{"formula": "a-InGaZnO4 model prepared by cooling at 3 K/ps", "case": "O atom (neighbours Ga at 2.00 Å (which has 5 O), Zn at 2.00 Å (4 O), Zn at 2.06 Å (4 O), In at 2.36 Å (6 O)), pristine, quenched model 3, 1 eV broadening, energies calibrated against the measured ZnO peak", "xc": "r2SCAN with a full core hole", "remark": "not checked against measurements; a learned potential made the glass", "peak cross-section of the O K-edge absorption (1st of 3 peaks) [Mb]": 1.28, "peak cross-section of the O K-edge absorption (2nd of 3 peaks) [Mb]": 0.67, "peak cross-section of the O K-edge absorption (3rd of 3 peaks) [Mb]": 0.65}